r2SCAN+rVV10 predicts that the (0001) surface of TlZrTe2 (space group P3m1) has a surface formation energy of 0.24 J/m^2.
VASP (PBE) gives doped GaIn3P4 (2.2e16 cm⁻³, 1.4 µm thick) a breakdown voltage of 48.7 V, a log10 tunneling leakage at breakdown of 0.353 A/cm², an electron ionization threshold energy of 2.72 eV, an electron drift velocity v_n at electrical breakdown of 0.576 10⁷ cm/s and a field at which the hole ionization coefficient β equals 10⁴ cm⁻¹ of 0.387 MV/cm.
r2SCAN+rVV10 gives the (10-10) surface of sodium tin nitride NaSnN (space group P63mc) an IP of 3.08 eV.
Our DFT code (r2SCAN) predicts that ZnTe, doped with 10^15 cm⁻³ Li, grown at 800 °C with anion share 1 has a log10 of the hole concentration in cm⁻³ of 19.04, a log10(compensating charge concentration [cm^-3]) of 13.13 and a supersaturation Δμ of -1.42 eV.